Calculated properties

r2SCAN+rVV10 gives YScSbSe (R3m, rhombohedral) a magnetic polarization J of 0.074 T and a degree of spin polarisation at the Fermi energy of 18 %.